DFT results

According to HSE06 hybrid DFT, chalcopyrite MgSnAs2 in I-42d has a computed minimum vertical gap between the valence and conduction bands of 1.25 eV, a bandgap calculated with spin–orbit coupling (SOC) of 1.16 eV, a density of 4.40 g/cc and an energy relative to the most stable decomposition products of -38 meV/atom.
At the r2SCAN meta-GGA level, hexagonal intermetallic Ru₃Rh in No. 194 shows a density of 12.46 g/cc, an energy relative to the most stable decomposition products of 12 meV/atom, a cohesive energy per atom of 6.08 eV/atom and a N(E_F) of 0.85 per eV per atom.
At the r²SCAN, against HSE06's band edges level, Cu on Sc's site in Sc2GeO5 in C2/c shows a donor level below the CBM of 5.42 eV, an acceptor ionization energy of 2.30 eV and a depth ΔE of the deepest defect level from the closer of E_c and E_v of 2.30 eV.
According to r2SCAN meta-GGA, tetragonal intermetallic Li₄EuIn in No. 139 has a density of 2.96 g/cc, an energy relative to the most stable decomposition products of 190 meV/atom, a cohesive energy per atom of 1.85 eV/atom and a N(E_F) of 0.56 per eV per atom.
According to r2SCAN meta-GGA, the (331) surface of cubic intermetallic Nb₂ReOs in No. 225 has a γ_surf of 2.9 J/m².
According to r2SCAN meta-GGA, the neutral V_N defect in tetragonal ThNiBN in No. 129 has a net magnetic moment of the vacancy supercell relative to the pristine supercell of 0.07 μ_B.
According to r2SCAN meta-GGA, the Oᵢ defect in trigonal cobalt aluminum silicide (Co₂AlSi₂) in No. 164 has an interstitial oxygen binding energy of 1.29 eV, a volume occupied by a single inserted O atom of 8.6 Å3 and a net spin moment change of the simulation cell after inserting one oxygen atom of 0.00 μ_B.
According to r2SCAN meta-GGA, tetragonal ZrSiS in No. 129 has a shear modulus of 93 GPa and a Young's modulus of 226 GPa.
According to the study of a defect (r²SCAN, against HSE06's band edges), the Sc_Sn defect in cubic bismuth tin oxide (Bi₁₂SnO₂₀) in No. 197 has a defect formation energy for a midgap Fermi level, minimized over the allowed atomic chemical potentials of 0.23 eV and a formation energy of the defect on its preferred site (Fermi level at midgap, most favourable chemical potentials) of 0.23 eV.
According to r²SCAN+rVV10, the (110) surface of zincblende MgS has a CBM depth below vacuum (semi-local functional) of 2.72 eV and an ionization potential (semilocal DFT) of 6.83 eV.
According to r²SCAN+rVV10, chalcopyrite MgGeP₂ (face: (2 1 1)) has a weighted surface energy of the Wulff shape of 0.97 J/m², a surface area fraction of the dominant form on the equilibrium crystal shape of 41 %, a particle flatness (Wulff model) of 1.04, an elongation of the equilibrium crystal shape of 1, an equilibrium crystal shape (ECS) sphericity Ψ of 0.95 and an E_f of a 5 nm nanoparticle of -0.222 eV/atom.
According to r2SCAN meta-GGA, orthorhombic sodium cerium iron arsenide (NaCeFe₄As₄) in No. 65 has an E_f of -0.5 eV/atom.